Calculated properties

| Formula | Symmetry | Case | Method | Remark | net magnetic moment μ [μ_B/atom] |
|---|---|---|---|---|---|
| Br2 Cl4 Cs1 Ir1 Rb1 | I-4m2, No. 119 | biaxially strained by +3.6% in the (001) plane, cell otherwise fixed | optB88-vdW | doubtful: the smearing may have much effect on the result | 0.00 |
| FeCoPd4Cu10 | C2/m | - | HSE12s | - | 0.38 |
| Ag6 Co1 | R-3m, No. 166 | - | OFR2 | - | 0.24 |
| α-oxygen (O) | - | 3 GPa | HISS | - | 1.00 |